First-principles data

At the GGA-PBEsol level, a (10-11) slab of intermetallic VSn (thickness ≈ 8 Å, Pb substituted for the outermost Sn) shows a density of electronic states g(E) within roughly 0.2 eV on either side of the Fermi level of 0.914 states/eV per atom, a spin polarization near the Fermi level of 4.31 % and a highest spin moment of any atom of 0.318 μB.

According to GGA-PBEsol, the (11-20) facet of intermetallic Rh2NiAl4 (#166) (10.3 Å thick film) has a density of electronic states g(E) within roughly 0.2 eV on either side of the Fermi level of 0.445 states/eV per atom.

According to r2SCAN+SOC, the (11-20) facet of Hf4GePN2 (#187) (8.2 Å thick film) has a density of electronic states g(E) within roughly 0.2 eV on either side of the Fermi level of 0.458 states/eV per atom.

At the r2SCAN meta-GGA level, intermetallic Ir2Co4Pt (#44) shows a density of electronic states g(E) within roughly 0.2 eV on either side of the Fermi level of 1.164 states/eV per atom, a spin polarization near the Fermi level of -33.08 % and a highest spin moment of any atom of 2.016 μB.

According to HISS, the (11-20) facet of intermetallic Mg3Ga (#187) (9.5 Å thick film) (remark: doubtful) has a density of electronic states g(E) within roughly 0.2 eV on either side of the Fermi level of 0.348 states/eV per atom.

According to r2SCAN+SOC, the (100) facet of intermetallic HfPtPdCu (#119) (4.0 Å thick film) has a density of electronic states g(E) within roughly 0.2 eV on either side of the Fermi level of 0.716 states/eV per atom.

At the DFT-LDA level, the (110) surface of bcc Fe (Im-3m) (9.9 Å film) shows a density of electronic states g(E) within roughly 0.2 eV on either side of the Fermi level of 1.152 states/eV per atom, a spin polarization near the Fermi level of 19.89 %, a highest spin moment of any atom of 2.216 μB, a magnetocrystalline anisotropy energy (positive for an easy axis) of 0.060 meV/atom, an E_MCA/A of the film (> 0 for easy axis) of 0.891 mJ/m² and an orbital moment of the most magnetic element of 0.044 μB.

At the LDA (VWN) level, a (010) slab of intermetallic W2Ga2Al7 (slab thickness of about 12 Å, surface indexed in the ordered cell) shows a density of electronic states g(E) within roughly 0.2 eV on either side of the Fermi level of 0.528 states/eV per atom.